Calculated properties

compound  space group  case  functional  remark  result
CHCHCHCHCH on I/Rh(111) at an I precoverage of 3.0 atoms/nm²  -  1.01 nm² cell  rev-vdW-DF2  -  net atoms-in-molecules (AIM) charge of the adsorbate -0.44 e; adsorbate-induced work function change -0.33 eV; highest harmonic wavenumber of the adsorbate 3050 cm^-1
ZrO2 (polar orthorhombic, Pca2_1) co-doped with Gd on 12.5% and Si on 6.25% of cation sites, with charge-compensating vacancies on 3.12% of the O sublattice  -  stress-free, one quasi-random Zr26Gd4Si2O62 cell  r²SCAN+rVV10  the polar phase is strongly distorted  average effective coordination number of O 3.0; average length of bonds to O 2.086 Å
aqueous-phase hydrolysis of the In-Sb linkage by water in the InCl2(H2O)-SbH2 cluster representing InSb  -  3 further explicit waters, in pure water, hydrolysis  r²SCAN-D4/SMD//B3LYP-D4  this method missed its lab check; the metal has fewer neighbors than in many solids, so may react far more easily than its film; the metal may hold too few waters; ωB97M-V's barriers on metals are below measured ones  Gibbs energy of activation at 25 °C taken as the largest increase from the reactants or any preceding minimum 111.8 kJ/mol; log10 k (Eyring, per bond, k in s⁻¹, 25 °C, pure water) -6.8
reaction MoCp2* + O* → Mo(Cp)* + cyclo[CH(O)CHCHCHCH]* on Mo(110)  -  -  rev-vdW-DF2  this method missed its lab check; only an estimate, as no saddle converged  ΔE‡ from the separately adsorbed reactants 2.05 eV
amorphous Si3N4 film surface with NH2 and NH site densities of 4.3 and 4.3 nm⁻², respectively  -  reaction N-H* + RuO4 → N-RuO3(OH)*, 1.16 nm² cell, gas at 10 Pa  transition-state theory on rev-vdW-DF2//r²SCAN+rVV10  this method missed its lab check on sticking probabilities; a lower path may exist; a spin crossing wasn't calculated; an electron probably moves on adsorption; its edge-sharing tetrahedra may be unusually reactive; its electronic state is in doubt; one patch of a glass that a learned potential made; the slab has a lower form; with estimated vibrations  log10(k/s⁻¹) from the adsorbed state at 250 °C 2.7
gaseous LaBr2  -  name: lanthanum dibromide  binary-encounter-Bethe (BEB) theory on Hartree-Fock orbitals with an ωB97M-V threshold  not checked against measurements; Hartree-Fock's electronic state may differ from DFT's  electron collisional ionisation rate coefficient in a Maxwellian plasma with kT_e = 2 eV 2.2e-15 m³/s; electron collisional ionisation rate coefficient in a Maxwellian plasma with kT_e = 3 eV 9.5e-15 m³/s; electron collisional ionisation rate coefficient in a Maxwellian plasma with kT_e = 5 eV 3.9e-14 m³/s; electron collisional ionisation rate coefficient in a Maxwellian plasma with kT_e = 10 eV 1.4e-13 m³/s
gaseous VI4⁺  -  cation of: vanadium tetraiodide  ωB97M-V//ωB97X-D3(BJ)  -  GS spin multiplicity 1
alpha-quartz SiO2  P3221  P on O's site, net spin 0 μB at charge +3 and 1 μB at charge +2  HISS  it has rearranged away from the named sites; one charge is never the lowest (negative U); a lower electronic state was found; an unsure charge correction; such values missed their lab check  vertical luminescence energy for conduction-band electron capture, initial defect charge +3 4.27 eV; vertical excitation energy from the VBM to the defect level, initial charge state +3 4.70 eV
Mo at the Σ3 (111)[1-10] symmetric tilt grain boundary (coherent twin) in fcc Cu  -  1.51 solute atoms per nm²  RPBE  the same calculation in r2SCAN missed its lab check; the solute's site lies off the boundary plane  strongest-binding-site segregation energy, relative to the most stable site in bulk Cu (negative if bound) -0.03 eV
an As dangling bond (backed by one Al, one Ga and one In) with added F near the interface of Al2O3 on As-terminated In0.5Ga0.5As(001)  -  0.8 Å into the In0.5Ga0.5As from interface 2, the lower As-terminated (001) face of In0.5Ga0.5As against Al2O3  HISS  one site in one model; the site was built around H, so may be tight; a lower structure may be missing; the passivant doesn't stay bonded at the defect; the defect moves or rebonds away from this site; not checked against measurements  binding energy of F relative to a free F atom (positive if bound), charge state -1 before and after binding 4.61 eV; energy cost of removing the bound F as a free atom with E_F at the conduction band edge of In0.5Ga0.5As 4.88 eV
dissociation of adsorbed SiH2I2 into SiH2I* and I* on Si-terminated NbSi2(10-12)  -  -  harmonic transition-state theory on r²SCAN+rVV10//rev-vdW-DF2  the same calculation in rev-vdW-DF2 missed its lab check on barriers; an adsorbate has partly split; it probably has a faster way to split  200 °C forward rate constant, log10(k/s⁻¹) 12.4; 300 °C forward rate constant, log10(k/s⁻¹) 12.4; 400 °C forward rate constant, log10(k/s⁻¹) 12.4
In-Ga-Zn oxide (amorphous, 5:1:3 metal atomic ratio)  -  O atom (neighbours Ga at 1.83 Å (which has 5 O), In at 2.10 Å (5 O), In at 2.16 Å (4 O); 3.34 Å from the defect) at an O vacancy (charge 0; the missing O was bonded to 3 In and 1 Zn; nearest metals In at 1.7 Å, In at 1.8 Å, In at 2.7 Å, Zn at 2.7 Å and In at 3.6 Å)  r²SCAN with half a core hole  such values missed their lab check; a learned potential made the glass  ΔE_onset (O K-edge XAS, relative to the same atom without the defect) -0.47 eV; O K-edge XAS centroid shift vs. the same atom in the defect-free structure -0.04 eV